Within rev-vdW-DF2, atomic I on PtSi(011), Si termination, axis convention b < a < c, precovered by 5.1 F per nm² (lateral cell area: 1.58 nm²) is found to have a Bader charge on the adsorbate (net) of -0.05 e, an adsorption-induced work function change of -0.13 eV and an ω_max of the adsorbate (harmonic) of 112 cm⁻¹. Within rev-vdW-DF2, CHCCCHO/Ir(100) is found to have a Bader charge on the adsorbate (net) of -0.79 e, a ΔΦ upon adsorption (1 adsorbate per 1.19 nm²) of -0.67 eV and an ω_max of the adsorbate (harmonic) of 3050 cm⁻¹. aniline adsorbed on GaN(0001), with three Cl for every four top Ga atoms (molecularly adsorbed at 0.95 per nm²) was studied in r2SCAN+rVV10 (remark: the slab has an unscreened polarization field; a bond of the surface opens), where its Bader charge on the adsorbate (net, positive for electron loss) equals 0.15 e and its VL shift upon adsorption equals -0.36 eV. OOH* on (CH3)3CN-precovered Mo(110), 2.9 (CH3)3CN nm⁻² (lateral cell area: 1.75 nm²) was studied in rev-vdW-DF2 (remark: an adsorbed state may be short-lived; only a state on top of the layer, and a chemisorbed one may have been missed), where its Bader charge on the adsorbate (net) equals -0.33 e, its adsorption-induced work function change equals 0.38 eV and its ω_max of the adsorbate (harmonic) equals 3510 cm⁻¹. Within rev-vdW-DF2, RhCl(CO)2 adsorbed on Si-terminated MnP-type RhSi(011) (axes b < a < c) precovered with 7.6 CH3 per nm² (lateral cell area: 1.58 nm²) (remark: the surface itself rearranges; the layer rearranges into a higher form than its reference, and a lower one may exist; the search may have missed a lower arrangement of the layer) is found to have a Bader charge on the adsorbate (net) of -1.14 e, an adsorption-induced work function change of 0.70 eV and an ω_max of the adsorbate (harmonic) of 1835 cm⁻¹. CH2 on IrSi(011) (axes b < a < c), Si termination, precovered with 7.6 Si per nm² (lateral cell area: 1.57 nm²) was studied in rev-vdW-DF2, where its Bader charge on the adsorbate (net) equals -1.25 e, its adsorption-induced work function change equals -0.25 eV and its ω_max of the adsorbate (harmonic) equals 2973 cm⁻¹. adsorbed CHF3 on fluorinated bixbyite-phase Y2O3(111) with a bridging F density of 3.1 nm⁻² (molecularly adsorbed at 0.52 per nm²) was studied in r2SCAN+rVV10, where its Bader charge on the adsorbate (net, positive for electron loss) equals -0.02 e and its VL shift upon adsorption equals -0.05 eV. cyclo[CH2CH2CH2CH2CH] on the Al/Cu-terminated η2-CuAl(001) surface (b < c < a setting) was studied in rev-vdW-DF2, where its Bader charge on the adsorbate (net) equals -0.76 e, its ΔΦ upon adsorption (1 adsorbate per 1.23 nm²) equals -0.15 eV and its ω_max of the adsorbate (harmonic) equals 2988 cm⁻¹.